r2SCAN+rVV10 gives Mo3TaS8 [Imm2] (on the lattice of TaMo3Se8) a mean distance to the nearest neighbour of 2.452 Å and a mean distance from the S site to its 3 nearest neighbours of 2.457 Å.
r2SCAN gives ZnCu2Si2 [C2/m] (on the lattice of Ag2ZnSi2) a mean distance to the nearest neighbour of 2.548 Å and a mean distance from the Cu site to its 9 nearest neighbours of 2.708 Å.
r2SCAN+D3(BJ) gives ordered SbGaSe1.5Te1.5 [P2/m] (+1.8% shear strain between [010] and [100]) a mean distance to the nearest neighbour of 2.692 Å, a shortest distance from Ga to its first shell of neighbours of 2.538 Å and a longest distance from Ga to its first shell of neighbours of 3.001 Å.
r2SCAN gives AlTi4C2Se [P-6m2] (on the lattice of Hf4AlC2Se) a mean distance to the nearest neighbour of 2.407 Å and a mean distance from the Ti site to its 3 nearest neighbours of 2.229 Å.
r2SCAN predicts that Al5Cu3NiRh [P4mm] (+2% biaxial strain in the (100) plane, other dimensions held) has a mean distance to the nearest neighbour of 2.569 Å, a shortest distance from Al to its first shell of neighbours of 2.508 Å and a longest distance from Al to its first shell of neighbours of 3.031 Å.
PBEsol predicts that Al2Co4MoTa [P4/mmm] (+1.5% biaxial strain in the (001) plane, other dimensions held) has a mean distance to the nearest neighbour of 2.554 Å, a shortest distance from Mo to its first shell of neighbours of 2.549 Å and a longest distance from Mo to its first shell of neighbours of 2.549 Å.
r2SCAN gives hexagonal niobium diboride (+1.5% shear strain between [11-20] and [0001]) a mean distance to the nearest neighbour of 2.003 Å, a shortest distance from B to its first shell of neighbours of 1.792 Å and a longest distance from B to its first shell of neighbours of 1.792 Å.
r2SCAN gives CuIn5 [Cmmm] (on the lattice of AgIn5) a mean distance to the nearest neighbour of 3.147 Å and a mean distance from the Cu site to its 12 nearest neighbours of 3.175 Å.